Computed values

compound	case	method	remark	result
a-SiO₂ with an OH site density of 4.1 sites/nm²	reaction OH* + MeSH → SMe* + H2O (MeSH = methanethiol), 1.45 nm² cell	r2SCAN+rVV10	this method missed its lab check on barriers; one patch of a glass that a learned potential made; the adsorbed and transition states count from slightly different forms of the surface; the reference surface relaxed to a lower form; the slab has a lower form	ΔE‡ (from the adsorbed state) 1.75 eV
an adatom of In on free-standing monolayer InSe	-	hybrid DFT (HSE06)	a carrier spreads over the cell; such sites, shapes and spins missed their lab check	total magnetic moment (spin only) in charge state 0 1 μ_B